| compound | symmetry | system | theory | distance from the Cr atom to its nearest neighbour, P (charge +2) [Å] |
|---|---|---|---|---|
| As1 In4 P3 | No. 215 | Cr_i, ordered alloy | HSE06 hybrid DFT | 2.48 |